Computed values

DD-PBE0 predicts that oxygen interstitial (O_i) in a-In-Ga-Zn-O with In:Ga:Zn = 4:1:1 (at a site where it rests at charge 0 as a peroxide ion, with O bonded to Zn at 2.08 Å, In at 2.16 Å, and O bonded to In at 2.18 Å, In at 2.31 Å, Zn at 2.36 Å, Fermi level at the conduction band minimum, against ½O2) (remark: a learned potential made the glass; not checked against measurements, and a related check on crystals missed; one site in one model) has a ΔE_f (charge 0) of 0.63 eV and a ΔE_f (charge -2) of -0.99 eV. r2SCAN+rVV10//rev-vdW-DF2 predicts that surface-bound CH₂CNCH₂ on silicon-terminated CoSi₂(111) (remark: the same calculation in rev-vdW-DF2 missed its lab check) has a ΔE_form with CH₄, NH₃ and H₂ gases as the energy reference of 4.48 eV. DFT-HSE06 gives N occupying the oxygen site in amorphous 4:2:3 In-Ga-Zn oxide (on O site, pre-defect bond distances 1.94 Å to Zn and 2.12/2.24/2.28 Å to In, E_C − E_F = 0, w.r.t. ½N₂ and ½O₂) (remark: a learned potential made the glass; not checked against measurements, and a related check on crystals missed; one site in one model) a ΔE_f (charge +1) of 5.45 eV and a ΔE_f (charge -1) of 3.85 eV. DD-PBE0 gives F occupying the oxygen site in amorphous 2:1:2 In-Ga-Zn oxide (O site, pre-defect bonds 2.03/2.08 Å to Zn and 2.11/2.25 Å to In, E_F = E_C, vs. ½F₂ and ½O₂) (remark: a learned potential made the glass; not checked against measurements; one site in one model) a ΔE_f (charge -1) of -0.22 eV. RPBE//rev-vdW-DF2 gives SiH₃ adsorbed on the Si/Ti termination of Ti₅Si₃(0001) (remark: the same calculation in rev-vdW-DF2 missed its lab check; the program warned about an electronic state) an E_f (vs. SiH₄(g), H₂(g)) of -1.47 eV. r2SCAN+rVV10//rev-vdW-DF2 gives H adatom on the Mo(110) surface with an initial Br areal density of 5.3 nm⁻² (supercell area of 1.12 nm²) (remark: the same calculation in rev-vdW-DF2 missed its lab check on clean surfaces) a formation energy relative to H₂(g) of -0.70 eV and an E_ads − E_ads(clean surface), positive if weaker of 0.11 eV. DFT-HSE06 predicts that Cl_O in amorphous Ga-Zn oxide (Ga:Zn = 1:1) (O site, pre-defect bonds 1.92/1.96 Å to Ga and 2.00/2.21 Å to Zn, E_F = E_C, vs. ½Cl₂ and ½O₂) (remark: a learned potential made the glass; not checked against measurements; one site in one model) has a ΔE_f (charge +1) of 1.94 eV. HSE06 (relaxed in HSE06) predicts that hydrogen-occupied oxygen vacancy (one H) in a-In-Ga-Zn-O, metal atomic ratio In:Ga:Zn = 5:1:3 (averaged over sites, E_F = CBM, ½O₂ and ½H₂ references) (remark: a learned potential made the glass; not checked against measurements) has a ΔE_f (charge +1) of 2.90 eV. rev-vdW-DF2 predicts that MoHCp2 adsorbed on Si-terminated tetragonal MoSi2(112) (remark: this method missed its lab check) has an E_f [reference phases: Mo(s), CH₄(g), H₂(g)] of 10.06 eV. rev-vdW-DF2 predicts that surface-bound CH₃CH₂CH on silicon-terminated Mo₃Si(110) (remark: this method missed its lab check) has an E_f (vs. CH₄(g), H₂(g)) of 2.01 eV. HISS gives one added water molecule (whole or as two hydroxyls) in amorphous In-Zn oxide (In:Zn = 2:1) (at a site beside a void where it rests at charge 0 as two hydroxyls, with O bonded to In at 2.19 Å, In at 2.22 Å, In at 2.29 Å, and O bonded to In at 2.14 Å, In at 2.22 Å, In at 2.50 Å, Fermi level at the conduction band minimum, against water vapour) (remark: a learned potential made the glass; not checked against measurements, and a related check on crystals missed; without dispersion; one site in one model) a ΔE_f (charge 0) of -0.88 eV. RPBE//rev-vdW-DF2 predicts that CCO adsorbed on the Ir(111) surface precovered with 3.9 × 10^14 CO/cm² (supercell area of 1.03 nm²) (remark: the same calculation in rev-vdW-DF2 missed its lab check on clean surfaces) has a ΔE_form with CH₄, H₂O and H₂ gases as the energy reference of 3.70 eV and an E_ads − E_ads(clean surface), positive if weaker of 0.34 eV. DFT-HSE06 gives N occupying the oxygen site in amorphous 1:1:4 In-Ga-Zn oxide (O site originally coordinated by two Zn (1.90, 1.91 Å) and one In (2.07 Å), Fermi level at the CBM, referenced to ½N₂ and ½O₂) (remark: a learned potential made the glass; not checked against measurements, and a related check on crystals missed; a single hole may be bound too weakly; one site in one model; may include the glass's own relaxation) a ΔE_f (charge 0) of 4.44 eV. HSE06 (relaxed in HSE06) gives fluorine interstitial (F_i) in a-In-Ga-Zn-O with In:Ga:Zn = 1:4:1 (fluoride when the charge is -1, F bridging Ga, Ga and In at 2.07, 2.24 and 2.35 Å respectively, Fermi level at the CB minimum, μ_F taken from ½F₂) (remark: a learned potential made the glass; not checked against measurements; one site in one model) a ΔE_f (charge -1) of -3.08 eV. rev-vdW-DF2 predicts that cyclo[CH2CH2CH2CHCHCH] adsorbed on Al-terminated γ-TiAl(110) (remark: this method missed its lab check) has an E_f (vs. CH₄(g), H₂(g)) of 5.06 eV. DFT-r2SCAN predicts that one extra H2O molecule (intact or dissociated into two OH groups) in low-density a-InGaZnO₄ (4.75 g/cm³) (at a site beside a void where it rests at charge 0 as two hydroxyls, with O bonded to Ga at 1.89 Å, Ga at 2.19 Å, and O bonded to Zn at 1.88 Å, In at 2.20 Å, Fermi level at the conduction band minimum, against water vapour) (remark: a learned potential made the glass; not checked against measurements, and a related check on crystals missed; without dispersion; one site in one model; includes a lasting rearrangement of the glass) has a ΔE_f (charge 0) of -1.48 eV. DFT-HSE06 predicts that an O vacancy in amorphous In-Ga-Zn oxide (In:Ga:Zn = 1:3:6) (mean over sites, Fermi level at the conduction band minimum, against ½O2) (remark: a learned potential made the glass; not checked against measurements) has a ΔE_f (charge +2) of 3.88 eV. rev-vdW-DF2 predicts that cyclo-[C(CHCH₃)CCHCHCH] on Si-terminated NiSi₂(111) (remark: this method missed its lab check) has an E_f (vs. CH₄(g), H₂(g)) of 6.89 eV. DFT-r2SCAN gives O vacancy near the amorphous Al₂O₃/amorphous In₃GaZn₂O₈ interface (site with 1 Al, 1 Ga and 1 In neighbors in amorphous In₃GaZn₂O₈, 0.6 Å away from interface 2, electron chemical potential at the a-In₃GaZn₂O₈ VBM, with respect to O₂ molecules) (remark: one site in one model; not checked against measurements) a ΔE_f, charge state +1 of 3.70 eV and a ΔE_f, charge state 0 of 5.12 eV. rev-vdW-DF2 gives the Rh(CH₂CHCH) adsorbate on Rh(211) (remark: this method missed its lab check) an E_f [reference phases: Rh(s), CH₄(g), H₂(g)] of 2.31 eV. optB88-vdW//rev-vdW-DF2 gives SiClOCH3 adsorbed on Si-terminated TaSi2(10-12) (remark: the same calculation in rev-vdW-DF2 missed its lab check) a formation energy referenced to gas-phase CH₄, H₂O, SiH₄, HCl and H₂ of -1.30 eV. r2SCAN+rVV10//rev-vdW-DF2 gives Ti(cyclo[CCHCHCHCHCH])(C6H6) adsorbed on Si-terminated C54-TiSi2(111) precovered with 15.4 Si per nm² (supercell area of 1.82 nm²) (remark: the same calculation in rev-vdW-DF2 missed its lab check on clean surfaces; the surface itself rearranges; the layer rearranges into a lower form than its reference; the layer is metastable) an E_f [reference phases: Ti(s), CH₄(g), H₂(g)] of 11.91 eV. RPBE//rev-vdW-DF2 gives Ti(N(CH3)2)Cp adsorbed on Al-terminated Al3Ti(110) (remark: the same calculation in rev-vdW-DF2 missed its lab check) an E_form using solid Ti and CH₄, NH₃ and H₂ gases as references of 7.12 eV. optB88-vdW//rev-vdW-DF2 predicts that Al(CH3)2 adsorbed on Cu(111) (remark: the same calculation in rev-vdW-DF2 missed its lab check) has an E_f [reference phases: Al(s), CH₄(g), H₂(g)] of 0.27 eV. r2SCAN+rVV10//rev-vdW-DF2 predicts that Ta(NH)Cl₅ adsorbed on the N-terminated (101̄1) surface of ε-TaN (remark: the same calculation in rev-vdW-DF2 missed its lab check) has an E_form using solid Ta and HCl, NH₃ and H₂ gases as references of -9.18 eV. DFT-HSE06 gives F occupying the oxygen site in amorphous 1:2:1 In-Ga-Zn oxide (O site originally coordinated by two Zn (1.87, 1.91 Å) and one In (1.99 Å), Fermi level at the CBM, referenced to ½F₂ and ½O₂) (remark: a learned potential made the glass; not checked against measurements; one site in one model; the ion has left its site, so it's more like an interstitial near a neutral vacancy; includes a lasting rearrangement of the glass) a ΔE_f (charge -1) of -0.19 eV. DFT-r2SCAN predicts that interstitial O in amorphous In-Ga-Zn oxide (In:Ga:Zn = 5:1:6) (at a site where it rests at charge 0 as a peroxide ion, with O bonded to In at 2.20 Å, In at 2.28 Å, In at 2.55 Å, and O bonded to In at 2.23 Å, In at 2.28 Å, Zn at 2.40 Å, Fermi level at the conduction band minimum, against ½O2) (remark: a learned potential made the glass; not checked against measurements, and a related check on crystals missed; one site in one model) has a ΔE_f (charge 0) of 0.58 eV. RPBE//rev-vdW-DF2 predicts that SiH₂I adsorbed on the Ni/Si termination of NiSi(111) (remark: the same calculation in rev-vdW-DF2 missed its lab check) has a ΔE_form with SiH₄, HI and H₂ gases as the energy reference of -1.16 eV. PBEsol on r2SCAN geometries gives a neutral V_Ir center in IrO₂ (space group P4₂/mnm, no. 136) (remark: not checked against measurements) a formation energy referenced to bulk Ir of 2.99 eV. HISS gives chlorine interstitial (Cl_i) in a-In-Ga-Zn-O with In:Ga:Zn = 2:2:1 (at a site where it rests at charge -1 as a chloride ion, with Cl bonded to Ga at 2.49 Å, In at 2.67 Å, In at 2.82 Å, In at 2.83 Å, Fermi level at the conduction band minimum, against ½Cl2) (remark: a learned potential made the glass; not checked against measurements; one site in one model) a ΔE_f (charge -1) of -2.02 eV. rev-vdW-DF2 predicts that CH₃CHC adsorbed on the ScSi (010) face terminated by scandium and silicon (c axis shortest, b axis longest) (remark: this method missed its lab check) has an E_f (vs. CH₄(g), H₂(g)) of 2.87 eV. optB88-vdW//rev-vdW-DF2 gives the CHCCHC adsorbate on Ru(101̄1) (remark: the same calculation in rev-vdW-DF2 missed its lab check) an E_f (vs. CH₄(g), H₂(g)) of 3.48 eV.